DFT results

| Compound | Space group | Case | Theory | Remark | Result |
|---|---|---|---|---|---|
| ScSbSeTe<sub>2</sub> | - | neutral Te-on-Sb antisite (TeSb) in a sheet, 35-atom host supercell | HSEsol | doubtful | electron affinity 4.82 eV |
| V<sub>2</sub>CB | P4/mmm | (110)-oriented surface, 8.4 Å slab | DFT-PBE | - | specific surface energy 1.45 J m-2 |